Relaxed structures from a DFT study of interstitial H in amorphous In-W oxide (In:W = 14:1)

They can include metastable forms and reference structures, such as a clean host or a free molecule. Learned potentials proposed many of the starting structures, and made any amorphous part.

A periodic cell (HIn56O96W4, charge +1), relaxed in r2SCAN:
157
Lattice="12.7187 0 0 0 12.7187 0 0 0 12.7187" pbc="T T T"
In 12.393 11.607 0.059
In 5.127 1.244 0.185
In 12.184 8.045 0.259
O 9.201 12.005 0.319
In 7.588 6.887 0.382
In 2.366 6.825 0.722
O 5.752 7.869 0.702
In 9.459 9.788 0.665
In 4.651 4.57 0.826
O 6.412 12.288 0.804
In 7.737 3.393 0.941
In 3.248 10.965 0.976
O 9.633 1.898 1.131
O 0.052 3.205 1.133
O 3.004 8.825 1.132
O 3.45 0.509 1.23
O 11.766 0.475 1.249
In 1.883 2.122 1.319
O 6.527 5.224 1.344
O 10.452 8.042 1.339
O 5.706 2.677 1.588
O 2.949 3.804 1.742
O 0.524 6.653 1.749
W 9.864 0.233 1.83
O 10.631 11.036 1.999
O 10.584 5.062 2.051
O 7.798 10.167 2.093
O 3.822 6.224 2.192
O 8.059 7.323 2.44
In 4.522 8.259 2.394
O 5.116 10.439 2.376
W 6.564 11.52 2.408
O 8.242 0.044 2.771
In 12.494 4.514 2.836
O 2.61 11.292 2.95
O 7.925 3.255 3.046
In 10.073 6.899 3.128
O 1.5 1.311 3.174
In 6.793 5.857 3.367
O 5.685 0.195 3.461
In 3.401 0.387 3.534
O 10.453 0.484 3.609
In 6.032 2.47 3.676
In 3.375 4.675 3.66
O 0.069 9.065 3.668
In 11.133 10.296 3.86
In 12.424 1.084 4.025
O 3.799 2.461 4.003
In 0.866 7.175 3.957
O 5.763 7.773 4.011
In 7.664 8.887 3.98
O 11.546 3.042 4.071
O 1.409 5.086 4.127
In 9.559 3.721 4.225
O 5.472 4.546 4.24
O 2.744 8.392 4.22
O 11.668 6.158 4.289
O 9.807 8.711 4.284
In 1.587 10.303 4.363
O 7.205 10.979 4.388
O 8.608 5.662 4.462
O 12.601 11.709 4.553
H 3.563 2.526 4.961
In 8.826 12.642 4.983
O 8.992 2.032 5.584
O 10.088 11.083 5.579
O 3.84 12.549 5.595
In 4.179 7.996 5.657
O 5.841 2.265 5.752
O 3.68 5.724 5.774
In 5.793 11.759 5.758
O 7.835 8.169 6.003
O 12.515 1.227 6.187
O 0.716 7.012 6.244
O 10.149 4.367 6.284
O 5.088 9.899 6.305
In 11.676 5.782 6.427
O 3.098 3.111 6.542
In 5.139 4.317 6.538
In 8.436 6.076 6.545
O 1.393 10.637 6.461
O 7.448 0.063 6.589
In 9.705 9.155 6.581
In 10.783 2.369 6.719
In 12.056 11.751 6.71
In 1.965 5.267 6.8
In 7.429 2.326 7.121
In 4.276 1.29 7.2
O 0.309 4.045 7.185
O 7.162 4.545 7.182
O 10.175 7.111 7.167
O 5.303 7.286 7.216
In 1.335 2.159 7.283
In 0.867 8.757 7.434
O 11.616 9.7 7.403
In 3.239 11.001 7.446
O 2.975 8.786 7.54
O 10.381 0.303 7.555
In 6.556 8.902 7.58
O 8.259 10.15 7.94
O 2.455 0.529 7.961
O 5.031 12.079 8
O 5.465 2.646 8.204
In 8.502 12.256 8.366
O 7.65 7.064 8.519
O 2.17 6.2 8.677
O 10.691 2.79 8.752
O 12.039 5.907 8.821
In 3.927 7.254 8.77
O 12.611 11.827 8.906
O 5.293 5.482 9.043
O 7.995 1.612 9.054
O 0.45 1.934 9.214
In 12.357 3.895 9.436
In 10.272 6.816 9.407
In 11.221 0.676 9.536
O 3.076 3.407 9.5
O 8.991 5.241 9.514
W 6.983 5.71 9.596
O 0.6 8.856 9.562
O 2.835 11.161 9.642
O 9.977 8.756 9.748
O 6.084 9.415 9.703
In 11.522 10.123 9.686
In 1.532 0.152 9.879
O 9.895 11.576 9.961
In 5.086 11.511 10.089
In 5.856 2.368 10.195
In 9.185 3.229 10.176
In 0.757 6.735 10.194
In 8.224 9.786 10.156
O 7.264 11.753 10.238
O 7.156 3.972 10.287
O 3.679 8.046 10.629
O 4.831 0.702 10.891
O 1.083 4.684 10.853
In 2.286 9.571 10.968
O 9.969 1.465 11.12
W 2.714 3.766 11.147
O 6.696 6.676 11.068
O 12.57 0.437 11.344
O 11.125 3.775 11.3
O 11.457 6.716 11.447
In 8.284 0.304 11.48
In 5.412 8.69 11.619
O 4.552 3.284 11.782
O 2.027 2.248 11.857
O 1.262 7.84 11.932
O 4.389 10.531 11.899
O 7.162 1.96 12.074
O 3.235 5.402 12.088
O 8.088 8.899 12.087
O 11.438 9.921 12.076
O 1.582 10.997 12.378
In 11.609 2.081 12.493
O 8.669 5.033 12.59
In 10.71 5.251 12.716

A periodic cell (HIn56O96W4, charge +1), relaxed in r2SCAN:
157
Lattice="12.7187 0 0 0 12.7187 0 0 0 12.7187" pbc="T T T"
In 10.632 5.214 0.035
In 5.207 1.394 0.089
In 12.412 11.614 0.068
In 12.148 8.026 0.263
O 9.301 11.97 0.294
In 7.492 6.921 0.501
O 6.489 12.262 0.618
O 5.614 7.891 0.689
In 9.448 9.777 0.676
In 2.272 6.719 0.787
In 3.34 11.174 0.861
In 7.689 3.465 1.015
O 3.478 0.616 1.1
O 0.064 3.272 1.087
In 4.546 4.578 1.052
O 9.725 1.879 1.15
O 11.833 0.461 1.299
In 1.858 2.168 1.309
O 10.393 8.007 1.321
O 2.822 8.909 1.277
O 6.44 5.272 1.492
O 5.675 2.719 1.642
W 9.881 0.198 1.844
O 0.453 6.666 1.799
H 2.131 9.139 1.919
O 2.91 3.771 2.03
O 10.636 11.021 2.031
O 10.553 5.048 2.1
O 7.802 10.142 2.075
O 3.72 6.282 2.225
O 5.108 10.401 2.176
W 6.544 11.523 2.282
In 4.51 8.238 2.437
O 8.002 7.346 2.522
O 8.211 0.074 2.646
In 12.508 4.554 2.827
O 2.547 11.326 2.799
O 5.579 0.148 3.139
O 7.909 3.225 3.083
In 10.033 6.903 3.141
O 1.502 1.361 3.171
In 3.387 0.396 3.434
In 6.745 5.829 3.502
O 10.423 0.443 3.637
O 0.189 9.12 3.591
In 6.026 2.387 3.681
In 11.202 10.283 3.867
In 12.408 1.094 3.999
O 11.564 3.042 3.996
In 0.892 7.202 4.016
O 5.763 7.75 4.043
In 7.644 8.945 4.019
In 3.263 4.285 4.093
O 3.933 2.251 4.247
In 9.589 3.691 4.187
O 1.364 5.121 4.174
O 2.792 8.516 4.187
O 11.658 6.231 4.315
O 9.828 8.737 4.286
O 7.178 11.092 4.286
O 8.63 5.627 4.445
In 1.649 10.424 4.385
O 5.508 4.451 4.518
O 12.637 11.742 4.546
In 8.816 12.575 4.975
O 6.085 1.395 5.517
O 3.755 12.337 5.479
O 8.98 1.995 5.555
O 10.167 11.062 5.601
In 4.206 8.114 5.657
O 3.606 5.876 5.792
In 5.839 11.822 5.87
O 7.918 8.099 5.996
O 5.418 9.804 6.136
O 12.414 1.246 6.168
O 10.161 4.35 6.255
O 0.722 7.077 6.273
In 4.055 1.643 6.374
O 2.73 3.376 6.372
In 11.694 5.777 6.417
In 8.542 6.026 6.522
O 1.354 10.683 6.486
In 9.772 9.124 6.584
In 12.03 11.765 6.729
O 7.65 12.536 6.679
In 10.68 2.344 6.793
In 5.263 4.936 6.753
In 1.924 5.333 6.897
In 7.336 2.259 6.951
In 1.195 2.236 7.236
O 7.281 4.525 7.16
O 10.21 7.076 7.241
O 5.341 7.229 7.18
O 0.192 4.133 7.271
In 3.146 11.298 7.434
In 0.955 8.799 7.469
O 3.09 8.946 7.504
O 11.657 9.672 7.455
O 10.386 0.309 7.642
O 5.297 2.845 7.635
In 6.657 8.874 7.558
O 2.55 0.731 7.796
O 8.378 10.038 8.01
O 5.065 11.975 7.955
In 8.535 12.224 8.472
O 7.668 7.005 8.58
O 2.209 6.36 8.696
O 10.579 2.795 8.815
In 3.971 7.424 8.778
O 7.748 1.633 8.933
O 12.043 5.937 8.916
O 12.645 11.852 8.905
O 5.288 5.544 9.015
O 0.421 1.973 9.201
In 12.234 3.903 9.497
In 10.242 6.747 9.477
In 11.193 0.632 9.609
O 3.392 3.333 9.575
O 0.673 8.884 9.596
O 2.812 11.313 9.644
In 5.53 2.42 9.676
W 6.977 5.705 9.687
O 6.12 9.383 9.66
In 11.556 10.084 9.675
In 1.532 0.267 9.815
O 8.916 5.184 9.754
O 10.05 8.67 9.932
In 5.13 11.547 10.005
O 9.95 11.467 9.962
In 8.962 3.076 10.181
O 6.926 3.882 10.191
In 0.783 6.734 10.246
In 8.294 9.75 10.178
O 7.307 11.722 10.281
O 1.169 4.632 10.706
O 3.704 8.118 10.666
O 4.96 0.794 10.776
In 2.291 9.637 10.933
O 9.826 1.372 11.089
O 6.632 6.647 11.149
W 2.76 3.734 11.17
O 12.537 0.466 11.357
O 11.043 3.72 11.352
O 11.498 6.631 11.516
In 5.502 8.76 11.597
In 8.106 0.288 11.674
O 2.006 2.235 11.828
O 4.402 10.576 11.834
O 4.482 3.31 11.974
O 1.29 7.834 11.99
O 7.985 8.918 12.116
O 11.47 9.909 12.124
O 7.245 2.079 12.183
O 3.132 5.329 12.197
O 1.606 10.998 12.384
In 11.555 2.063 12.539
O 8.58 5.116 12.695

A periodic cell (HIn56O96W4, charge +1), relaxed in HSE06:
157
Lattice="12.7187 0 0 0 12.7187 0 0 0 12.7187" pbc="T T T"
O 8.563 5.134 0.02
In 10.606 5.2 0.006
In 5.208 1.425 0.103
In 12.135 8.02 0.262
O 9.297 11.963 0.299
In 7.489 6.938 0.511
O 6.498 12.276 0.64
O 5.649 7.939 0.66
In 9.449 9.779 0.691
In 2.265 6.776 0.77
In 3.344 11.19 0.849
In 7.651 3.493 1.031
O 3.495 0.617 1.111
O 9.766 1.836 1.144
O 0.083 3.227 1.145
In 4.52 4.602 1.098
O 11.836 0.4 1.262
O 2.847 8.942 1.272
In 1.892 2.18 1.371
O 10.406 8.04 1.351
O 6.418 5.296 1.512
O 5.664 2.738 1.667
W 9.895 0.173 1.847
O 0.47 6.734 1.793
H 2.179 9.172 1.931
O 2.93 3.774 2.104
O 10.596 5.085 2.061
O 7.789 10.141 2.078
O 10.601 11.014 2.064
O 3.723 6.34 2.161
O 5.116 10.417 2.161
W 6.551 11.525 2.285
In 4.543 8.254 2.403
O 8.004 7.343 2.533
O 8.23 0.048 2.659
In 12.498 4.554 2.829
O 2.568 11.308 2.809
O 7.912 3.207 3.08
In 10.037 6.903 3.131
O 5.595 0.14 3.152
O 1.508 1.313 3.193
In 3.406 0.364 3.449
In 6.741 5.836 3.511
O 10.434 0.448 3.627
In 6.016 2.396 3.689
O 0.173 9.119 3.659
In 11.193 10.276 3.879
In 12.406 1.1 4.008
O 11.549 3.043 3.977
In 0.893 7.204 4.013
O 5.758 7.762 4.029
In 7.651 8.941 4.019
O 1.359 5.133 4.141
In 9.577 3.662 4.198
In 3.23 4.236 4.167
O 2.778 8.515 4.213
O 3.932 2.219 4.263
O 11.656 6.234 4.308
O 9.821 8.73 4.299
O 7.164 11.07 4.284
O 8.631 5.605 4.429
In 1.636 10.424 4.383
O 5.49 4.461 4.512
O 12.623 11.744 4.566
In 8.811 12.564 4.959
O 6.086 1.405 5.519
O 3.789 12.324 5.493
O 8.978 1.977 5.559
O 10.155 11.06 5.595
In 4.213 8.126 5.653
O 3.602 5.859 5.828
In 5.847 11.801 5.88
O 7.917 8.08 5.998
O 12.388 1.264 6.168
O 10.167 4.329 6.246
O 5.425 9.794 6.171
O 2.704 3.372 6.343
O 0.715 7.061 6.286
In 4.052 1.636 6.369
In 11.694 5.758 6.389
In 8.551 6.013 6.497
O 1.369 10.685 6.48
In 9.766 9.11 6.577
In 12.011 11.764 6.714
O 7.65 12.505 6.659
In 10.653 2.326 6.808
In 5.272 4.949 6.75
In 7.322 2.274 6.927
In 1.924 5.346 6.933
O 7.28 4.515 7.098
In 1.175 2.25 7.208
O 10.213 7.046 7.226
O 5.329 7.237 7.189
O 0.203 4.158 7.272
In 0.954 8.804 7.439
O 11.655 9.666 7.418
In 3.153 11.291 7.43
O 3.079 8.936 7.496
O 5.273 2.859 7.618
In 6.67 8.857 7.57
O 10.373 0.307 7.651
O 2.533 0.738 7.748
O 8.384 10.023 8.004
O 5.053 11.962 7.975
In 8.523 12.22 8.458
O 7.675 6.962 8.579
O 2.214 6.358 8.722
O 10.595 2.794 8.819
In 3.956 7.431 8.769
O 7.752 1.643 8.875
O 12.614 11.85 8.872
O 5.307 5.547 9.016
O 12.03 5.913 8.954
O 0.439 1.981 9.175
In 12.24 3.888 9.517
In 10.228 6.725 9.457
In 11.166 0.611 9.614
In 5.501 2.443 9.647
O 3.412 3.321 9.639
O 0.665 8.888 9.564
In 11.545 10.059 9.621
O 2.787 11.332 9.63
In 1.502 0.257 9.73
W 6.979 5.696 9.699
O 6.173 9.386 9.673
O 8.915 5.165 9.783
O 10.053 8.648 9.892
O 9.958 11.434 9.931
In 5.152 11.585 10.016
In 8.946 3.046 10.13
O 6.921 3.866 10.174
In 0.765 6.734 10.244
In 8.322 9.761 10.181
O 7.33 11.748 10.28
O 3.716 8.174 10.634
O 1.177 4.632 10.698
O 5.006 0.83 10.782
In 2.274 9.651 10.9
O 9.786 1.363 11.053
O 6.644 6.633 11.148
W 2.75 3.748 11.213
O 12.529 0.475 11.319
O 11.079 3.686 11.383
O 11.486 6.627 11.534
In 5.503 8.795 11.578
In 8.092 0.299 11.708
O 4.426 10.615 11.816
O 1.991 2.284 11.899
O 4.452 3.336 12.044
O 1.277 7.849 11.962
O 8.032 8.918 12.109
O 11.477 9.902 12.134
O 7.244 2.083 12.234
O 3.092 5.334 12.225
O 1.622 10.99 12.371
In 11.591 2.051 12.567
In 12.429 11.61 12.716

A periodic cell (HIn56O96W4, charge +1), relaxed in r2SCAN:
157
Lattice="12.7187 0 0 0 12.7187 0 0 0 12.7187" pbc="T T T"
In 10.723 5.141 0.05
In 12.422 11.595 0.048
In 5.165 1.385 0.092
In 12.136 7.998 0.278
O 9.306 11.962 0.292
In 7.692 6.864 0.464
O 6.481 12.269 0.621
In 2.33 6.894 0.741
In 9.476 9.777 0.684
O 5.936 8.221 0.855
In 3.29 11.04 0.879
In 7.67 3.451 0.995
In 4.53 4.584 1.037
O 3.082 8.885 0.999
O 3.462 0.571 1.105
O 9.738 1.862 1.138
O 0.042 3.259 1.092
H 6.515 8.963 1.144
O 11.841 0.426 1.295
In 1.861 2.16 1.311
O 10.359 7.962 1.314
O 6.454 5.317 1.401
O 5.656 2.742 1.633
W 9.895 0.188 1.843
O 0.496 6.707 1.781
O 2.909 3.768 2.037
O 7.73 10.099 2.02
O 10.573 5.04 2.111
O 3.798 6.317 2.142
O 10.609 11.006 2.062
O 5.102 10.458 2.268
W 6.539 11.57 2.3
O 8.01 7.338 2.513
In 4.338 8.328 2.53
O 8.218 0.055 2.638
In 12.517 4.53 2.842
O 2.537 11.324 2.817
O 5.599 0.206 3.142
O 7.913 3.198 3.052
O 1.502 1.374 3.181
In 10.026 6.894 3.162
In 3.388 0.387 3.42
In 6.699 5.864 3.44
O 10.418 0.451 3.636
In 6.026 2.409 3.68
O 0.115 9.087 3.737
In 11.163 10.284 3.902
In 12.41 1.09 4.004
O 11.558 3.033 4.015
In 0.878 7.187 3.989
O 5.733 7.775 4.013
In 7.61 8.947 4.032
In 3.256 4.254 4.098
O 3.936 2.238 4.246
In 9.578 3.689 4.17
O 1.369 5.116 4.167
O 2.789 8.498 4.194
O 11.649 6.213 4.322
O 9.781 8.735 4.295
O 7.193 11.102 4.283
O 8.589 5.609 4.416
In 1.616 10.4 4.353
O 5.498 4.469 4.481
O 12.618 11.743 4.546
In 8.812 12.591 4.983
O 6.092 1.419 5.523
O 3.782 12.338 5.481
O 8.976 2.002 5.553
O 10.141 11.068 5.617
In 4.21 8.099 5.678
O 3.608 5.866 5.796
In 5.846 11.808 5.885
O 7.894 8.072 6.01
O 5.446 9.779 6.123
O 12.417 1.24 6.173
O 10.151 4.358 6.241
O 0.723 7.053 6.269
In 4.065 1.641 6.37
O 2.721 3.364 6.356
In 11.685 5.78 6.434
In 8.533 6.008 6.491
O 1.368 10.678 6.465
In 9.752 9.115 6.59
In 5.268 4.934 6.745
In 12.026 11.764 6.72
O 7.643 12.542 6.687
In 10.684 2.352 6.777
In 1.918 5.316 6.89
In 7.334 2.264 6.966
O 7.275 4.522 7.147
In 1.202 2.218 7.244
O 10.177 7.066 7.244
O 5.347 7.2 7.195
O 0.186 4.112 7.268
In 0.955 8.796 7.429
O 11.654 9.667 7.421
In 3.143 11.3 7.43
O 3.098 8.918 7.491
O 10.38 0.313 7.635
O 5.283 2.861 7.647
In 6.651 8.86 7.582
O 2.568 0.727 7.803
O 8.37 10.036 8.008
O 5.073 11.934 7.957
In 8.534 12.226 8.477
O 2.198 6.333 8.698
O 7.642 7.022 8.677
O 10.566 2.8 8.8
In 3.952 7.399 8.775
O 7.748 1.639 8.937
O 12.012 5.924 8.892
O 12.646 11.846 8.886
O 5.289 5.553 9.064
O 0.42 1.949 9.202
In 12.232 3.887 9.477
In 10.217 6.731 9.483
In 11.19 0.629 9.596
O 3.361 3.37 9.579
O 0.679 8.882 9.55
In 11.568 10.075 9.634
O 2.811 11.282 9.628
In 5.479 2.461 9.701
O 6.141 9.358 9.677
In 1.531 0.234 9.828
O 8.885 5.186 9.794
W 6.951 5.725 9.77
O 10.069 8.665 9.902
O 9.965 11.451 9.95
In 5.136 11.554 10.01
In 8.951 3.069 10.175
O 6.909 3.89 10.219
In 0.744 6.737 10.218
In 8.313 9.743 10.176
O 7.319 11.713 10.284
O 1.131 4.641 10.698
O 3.705 8.072 10.68
O 4.939 0.804 10.767
In 2.292 9.612 10.943
O 9.813 1.36 11.077
W 2.727 3.769 11.179
O 12.524 0.451 11.344
O 11.07 3.682 11.332
O 6.557 6.648 11.264
O 11.481 6.606 11.515
In 5.46 8.738 11.588
In 8.095 0.284 11.686
O 1.983 2.266 11.846
O 4.458 10.587 11.81
O 1.234 7.865 11.929
O 4.465 3.317 11.963
O 8.076 8.86 12.104
O 7.217 2.065 12.183
O 3.098 5.353 12.192
O 11.46 9.888 12.161
O 1.616 11.06 12.3
In 11.562 2.03 12.526
O 8.659 5.04 12.671

A periodic cell (HIn56O96W4, charge +1), relaxed in HSE06:
157
Lattice="12.7187 0 0 0 12.7187 0 0 0 12.7187" pbc="T T T"
In 5.169 1.415 0.097
In 12.135 8.01 0.283
O 9.289 11.956 0.308
In 7.672 6.882 0.473
O 6.481 12.288 0.65
In 2.34 6.977 0.725
In 9.483 9.775 0.698
O 5.955 8.262 0.82
In 3.295 11.064 0.866
In 7.643 3.471 1.008
O 3.134 8.93 0.975
O 3.48 0.577 1.117
O 9.766 1.823 1.148
In 4.519 4.606 1.054
H 6.535 8.996 1.119
O 0.062 3.19 1.161
O 11.832 0.369 1.254
In 1.895 2.163 1.385
O 6.44 5.33 1.418
O 10.382 7.995 1.351
O 5.638 2.764 1.637
W 9.908 0.164 1.848
O 0.536 6.836 1.775
O 10.638 5.09 2.045
O 7.714 10.099 2.009
O 2.948 3.765 2.082
O 3.812 6.372 2.075
O 10.583 10.995 2.092
O 5.11 10.476 2.266
W 6.546 11.571 2.306
O 8.01 7.331 2.52
In 4.346 8.353 2.53
O 8.239 0.017 2.672
O 2.562 11.309 2.83
In 12.487 4.499 2.854
O 7.904 3.17 3.05
In 10.032 6.882 3.146
O 5.625 0.205 3.168
O 1.509 1.326 3.217
In 3.414 0.357 3.443
In 6.69 5.869 3.445
O 10.433 0.449 3.626
In 6.008 2.414 3.686
O 0.111 9.078 3.849
In 11.16 10.267 3.91
In 12.407 1.09 4.019
O 11.519 3.021 4.003
In 0.876 7.176 3.975
O 5.733 7.778 4.008
In 7.616 8.932 4.025
In 3.231 4.216 4.148
O 1.364 5.114 4.104
In 9.541 3.637 4.206
O 2.808 8.495 4.196
O 3.931 2.212 4.261
O 11.647 6.199 4.313
O 9.776 8.716 4.302
O 7.168 11.058 4.281
O 8.593 5.577 4.39
In 1.617 10.399 4.353
O 5.473 4.479 4.467
O 12.609 11.739 4.564
In 8.8 12.571 4.959
O 3.821 12.327 5.497
O 6.083 1.461 5.551
O 8.965 1.971 5.565
O 10.125 11.057 5.597
In 4.214 8.095 5.688
O 3.601 5.851 5.833
In 5.848 11.768 5.896
O 7.888 8.046 6.011
O 12.403 1.263 6.17
O 10.154 4.328 6.247
O 5.441 9.754 6.172
O 2.71 3.365 6.34
O 0.723 7.024 6.279
In 4.072 1.64 6.381
In 11.688 5.752 6.407
In 8.54 5.99 6.454
O 1.393 10.674 6.458
In 9.742 9.099 6.571
In 5.271 4.935 6.747
In 12.012 11.761 6.698
O 7.635 12.492 6.654
In 10.65 2.313 6.794
In 1.928 5.326 6.944
In 7.311 2.273 6.985
O 7.269 4.508 7.071
In 1.191 2.233 7.22
O 10.179 7.037 7.215
O 5.335 7.192 7.221
O 0.206 4.137 7.276
In 0.95 8.794 7.388
O 11.652 9.66 7.374
In 3.149 11.292 7.429
O 3.078 8.883 7.484
O 10.398 0.286 7.627
In 6.665 8.834 7.599
O 5.255 2.874 7.692
O 2.558 0.732 7.758
O 8.38 10.015 8
O 5.062 11.904 7.976
In 8.54 12.216 8.445
O 2.198 6.319 8.75
O 7.656 6.965 8.674
O 7.903 1.607 8.85
O 10.608 2.779 8.805
In 3.937 7.393 8.779
O 11.99 5.907 8.916
O 12.621 11.844 8.851
O 5.311 5.536 9.086
O 0.454 1.966 9.184
In 10.192 6.72 9.444
In 12.238 3.88 9.485
O 0.662 8.891 9.509
In 11.171 0.612 9.598
O 3.262 3.421 9.609
In 11.55 10.058 9.56
O 2.78 11.301 9.613
In 1.503 0.227 9.745
O 6.208 9.336 9.697
In 5.305 2.612 9.772
O 8.898 5.161 9.829
W 6.967 5.704 9.784
O 10.069 8.65 9.858
O 9.974 11.429 9.921
In 5.16 11.623 10.02
In 8.956 3.028 10.119
O 6.93 3.85 10.163
In 0.697 6.764 10.214
In 8.334 9.751 10.182
O 7.339 11.737 10.283
O 1.087 4.671 10.736
O 3.718 8.132 10.654
O 4.96 0.864 10.765
In 2.271 9.63 10.906
O 9.809 1.356 11.072
W 2.663 3.824 11.224
O 12.533 0.464 11.307
O 6.579 6.622 11.262
O 11.108 3.661 11.358
O 11.475 6.633 11.523
In 5.451 8.793 11.579
In 8.098 0.299 11.701
O 4.484 10.646 11.785
O 1.977 2.342 11.935
O 4.469 3.367 11.926
O 1.231 7.892 11.897
O 8.13 8.852 12.103
O 7.223 2.063 12.228
O 3.056 5.365 12.231
O 11.457 9.889 12.185
O 1.626 11.042 12.298
In 11.587 2.023 12.551
O 8.636 5.061 12.713
In 10.687 5.157 12.716
In 12.433 11.595 12.694

A periodic cell (HIn56O96W4, charge +1), relaxed in r2SCAN:
157
Lattice="12.7187 0 0 0 12.7187 0 0 0 12.7187" pbc="T T T"
In 10.664 5.253 0.007
In 12.397 11.618 0.055
In 5.121 1.284 0.158
In 12.177 8.031 0.267
O 9.22 11.989 0.318
In 7.549 6.894 0.441
In 2.364 6.833 0.734
O 5.707 7.858 0.7
In 9.448 9.78 0.675
O 6.441 12.291 0.731
In 4.625 4.569 0.858
In 3.243 10.983 0.943
In 7.703 3.402 0.98
O 9.636 1.889 1.137
O 0.044 3.215 1.116
O 2.993 8.835 1.118
O 3.434 0.535 1.184
O 11.765 0.46 1.275
In 1.872 2.139 1.306
O 10.42 8.014 1.324
O 6.489 5.231 1.422
O 5.674 2.685 1.619
W 9.85 0.215 1.845
O 2.928 3.818 1.785
O 0.522 6.657 1.761
O 10.591 11.029 2.033
O 10.573 5.06 2.061
O 7.781 10.166 2.097
O 3.811 6.226 2.243
O 5.099 10.436 2.296
In 4.498 8.271 2.404
W 6.535 11.535 2.359
O 8.024 7.332 2.482
O 8.211 0.065 2.742
In 12.502 4.528 2.826
O 2.56 11.313 2.892
O 7.899 3.232 3.075
In 10.053 6.899 3.135
O 1.488 1.341 3.17
O 5.599 0.18 3.328
In 6.761 5.854 3.439
In 3.366 0.392 3.512
O 10.428 0.476 3.626
In 6.008 2.446 3.715
In 3.389 4.67 3.723
O 0.077 9.073 3.674
In 11.141 10.294 3.876
In 12.409 1.091 4.012
O 3.798 2.469 4.033
O 11.544 3.046 4.035
In 0.871 7.185 3.968
O 5.745 7.795 4.03
In 7.65 8.926 3.985
O 1.408 5.098 4.146
In 9.561 3.705 4.215
O 2.748 8.438 4.209
O 11.666 6.173 4.29
O 9.8 8.718 4.288
O 5.505 4.509 4.424
O 8.623 5.653 4.449
In 1.587 10.338 4.352
O 7.162 11.041 4.361
O 12.602 11.724 4.549
H 3.516 2.565 4.98
In 8.82 12.613 4.985
O 8.973 2.019 5.58
O 10.111 11.077 5.599
O 3.741 12.479 5.564
O 5.892 1.688 5.664
In 4.177 8.089 5.66
O 3.637 5.796 5.79
In 5.794 11.9 5.772
O 7.847 8.162 5.997
O 12.461 1.23 6.176
O 10.152 4.364 6.274
O 0.715 7.022 6.252
O 5.147 9.959 6.319
In 11.684 5.775 6.419
O 2.991 3.136 6.499
In 8.487 6.067 6.526
O 1.371 10.64 6.461
In 9.718 9.15 6.589
In 12.051 11.755 6.722
O 7.565 12.664 6.654
In 10.732 2.358 6.753
In 5.177 4.714 6.779
In 1.94 5.251 6.806
In 7.36 2.275 7.047
In 4.209 1.376 7.109
O 7.232 4.516 7.108
O 0.263 4.059 7.198
O 10.193 7.106 7.191
O 5.314 7.262 7.18
In 1.27 2.164 7.268
In 0.882 8.767 7.431
O 11.619 9.695 7.429
In 3.231 11.082 7.403
O 3.005 8.829 7.514
O 10.393 0.31 7.608
In 6.577 8.921 7.561
O 2.434 0.561 7.947
O 8.303 10.103 7.984
O 5.018 12.191 7.971
O 5.422 2.792 8.054
In 8.53 12.243 8.429
O 7.652 7.053 8.513
O 2.205 6.219 8.67
O 10.649 2.805 8.777
O 12.059 5.907 8.844
In 3.934 7.324 8.765
O 12.624 11.823 8.928
O 7.884 1.642 9.034
O 5.325 5.504 8.989
O 0.423 1.939 9.217
In 10.302 6.808 9.436
O 3.117 3.418 9.493
In 12.32 3.891 9.469
In 11.218 0.663 9.578
O 8.977 5.262 9.604
W 7.012 5.743 9.637
O 0.626 8.852 9.557
O 2.851 11.179 9.612
O 6.075 9.421 9.679
In 11.534 10.107 9.687
O 9.999 8.73 9.831
In 1.535 0.166 9.879
In 5.087 11.537 10.042
O 9.915 11.534 9.978
In 5.828 2.387 10.077
In 9.126 3.194 10.182
In 0.787 6.727 10.2
In 8.238 9.775 10.171
O 7.114 3.982 10.28
O 7.271 11.75 10.254
O 3.692 8.063 10.638
O 4.858 0.739 10.844
O 1.09 4.674 10.839
In 2.288 9.584 10.948
O 9.903 1.432 11.116
W 2.728 3.768 11.14
O 6.672 6.699 11.088
O 11.07 3.76 11.32
O 12.55 0.466 11.362
O 11.466 6.69 11.465
In 8.196 0.306 11.568
In 5.427 8.738 11.631
O 2.044 2.247 11.834
O 4.559 3.301 11.783
O 1.262 7.843 11.934
O 4.395 10.568 11.87
O 7.144 2.011 12.091
O 3.222 5.4 12.109
O 8.037 8.917 12.105
O 11.448 9.915 12.116
O 1.589 11.037 12.321
In 11.554 2.078 12.525
O 8.616 5.057 12.634
